Calculated properties

We ran r²SCAN on the (100) orthorhombic Sn2Ni3Sb surface in Cmcm, No. 63 (17.7 Å film) and found that its mean nearest-neighbor separation is 2.543 angstrom, its distance between the top and bottom atomic planes of the slab is 15.76 angstrom and its shortest interatomic distance d_min is 2.494 angstrom.
We ran r²SCAN on the (11-20) surface of Hg3S2Se in P3m1 (6.3 Å film) and found that its mean nearest-neighbor separation is 2.528 angstrom, its distance between the top and bottom atomic planes of the slab is 4.767 angstrom and its shortest interatomic distance d_min is 2.476 angstrom.
We ran r²SCAN on the (11-20) trigonal ScRbGeCl6 surface in P312, No. 149 (13.3 Å film) and found that its mean nearest-neighbor separation is 2.513 angstrom, its distance between the top and bottom atomic planes of the slab is 12.71 angstrom and its shortest interatomic distance d_min is 2.274 angstrom.
We ran PBEsol on the (010) surface of RuCoCu2Al5 in Imm2 (6.2 Å film) and found that its mean nearest-neighbor separation is 2.429 angstrom, its distance between the top and bottom atomic planes of the slab is 4.387 angstrom and its shortest interatomic distance d_min is 2.405 angstrom.
We ran PBEsol on a (010)-oriented slab of InPt5 (about 8 Å thick ({110} on the underlying cubic axes), with Rh for the outermost Pt) and found that its mean nearest-neighbor separation is 2.643 angstrom, its vertical distance between the top and bottom atoms is 6.707 angstrom and its first-neighbor distance from a substitutional site to the film's host atoms is 2.627 angstrom.
When the (001) tetragonal NiZrSi surface in P4/nmm, No. 129 (19.0 Å film) is calculated with r²SCAN, the mean nearest-neighbor separation is 2.490 angstrom, the distance between the top and bottom atomic planes of the slab is 16.61 angstrom and the shortest interatomic distance d_min is 2.367 angstrom.
When the (110) tetragonal InAgAu surface in I4mm, No. 107 (4.5 Å film) is calculated with PBEsol, the mean nearest-neighbor separation is 2.788 angstrom, the distance between the top and bottom atomic planes of the slab is 2.706 angstrom and the shortest interatomic distance d_min is 2.770 angstrom.
When the (110) monoclinic SnPd2Pt2 surface in C2/m, No. 12 (10.2 Å film) is calculated with r²SCAN, the mean nearest-neighbor separation is 2.720 angstrom, the distance between the top and bottom atomic planes of the slab is 9.099 angstrom and the shortest interatomic distance d_min is 2.677 angstrom.